Simulation summary

Within PET-OMAD-S (machine-learned potential), PtY₂Si (space group Amm2, #38) is found to have a wavenumber of the lowest-lying optical phonon at the Brillouin zone centre (negative if imaginary) of 104.2 1/cm.
Within HSE06 hybrid DFT, a substitutional Au impurity at the Mg site (AuMg) in MgCN₂ (space group P6₃/mmc, #194) (1 out of 18) is found to have a theoretical widest gap in the density of states around E_F of 2.064 eV, a theoretical electronic gap between occupied and empty levels of 1.476 eV, a total spin moment per cell of 1 μB and a maximum site-projected spin moment of 0.464 μB.